Calculated properties

| formula | symmetry | system | method | result |
|---|---|---|---|---|
| tetragonal In₂Ga₃As₄Sb | I4̄m2 | -1% uniaxial strain along [100] | PET-OMAD-S (machine-learned potential) | energy relative to the unstrained structure 0.549 meV/atom; uniaxial stress σ (positive in tension) -0.695 GPa |
| monoclinic WAlO₄ | C2/m | +2.4% biaxial strain in the (001) plane | PBEsol | energy relative to the unstrained structure 13.81 meV/atom; average in-plane stress (tensile positive) 9.424 GPa |
| tetragonal Mg₅PdIn₂ | I4/mmm | +1% biaxial strain in the (001) plane | CHGNet 0.3.0 (machine-learned potential) | energy relative to the unstrained structure 0.232 meV/atom; average in-plane stress (tensile positive) 0.178 GPa |
| Sr3Ca3HfO8 | C2/m | +2% uniaxial strain along [001], other dimensions held | PBEsol | energy relative to the unstrained structure 3.051 meV/atom; uniaxial stress σ (positive in tension) 3.344 GPa |
| rocksalt rubidium fluoride | Fm3̄m | +2% uniaxial strain along [110], other dimensions held | PET-OMat-S+D3(BJ) (machine-learned potential) | energy relative to the unstrained structure 1.238 meV/atom; uniaxial stress σ (positive in tension) 0.857 GPa |
| orthorhombic Mg₂Hf₂SbAs | Cmcm | +1% biaxial strain in the (001) plane | PET-OMat-S (machine-learned potential) | energy relative to the unstrained structure 2.008 meV/atom; average in-plane stress (tensile positive) 1.451 GPa |
| rhombohedral Mg₂Hg₃Zn₂Te₇ | R3m | -1.5% biaxial strain in the (10-10) plane | r2SCAN | energy relative to the unstrained structure 3.273 meV/atom; average in-plane stress (tensile positive) -1.036 GPa |
| tetragonal FeCoPd₆ | P4/mmm | -2.25% biaxial strain in the (001) plane, other dimensions held | EAM (force field) | energy relative to the unstrained structure 19.83 meV/atom; average in-plane stress (tensile positive) -10.54 GPa |
| tetragonal LaMnIn₅ | P4/mmm | +1% biaxial strain in the (100) plane | PET-OMat-S (machine-learned potential) | energy relative to the unstrained structure 1.655 meV/atom; average in-plane stress (tensile positive) 1.011 GPa |
| C3Si | Pmma | +3% biaxial strain in the (001) plane | GFN1-xTB (tight binding) | energy relative to the unstrained structure 23.13 meV/atom; average in-plane stress (tensile positive) 14.37 GPa |
| trigonal Ga₅AlN₃As₃ | P3m1 | -1.2% biaxial strain in the (0001) plane | PET-MAD-S 1.6 (machine-learned potential) | energy relative to the unstrained structure 2.935 meV/atom; average in-plane stress (tensile positive) -2.421 GPa |
| monoclinic ordered Mg₀.₁₂₅Zn₀.₈₇₅O | Cm | -1.6% biaxial strain in the (100) plane | PET-OMAD-S+D3(BJ) (machine-learned potential) | energy relative to the unstrained structure 3.031 meV/atom; average in-plane stress (tensile positive) -2.571 GPa |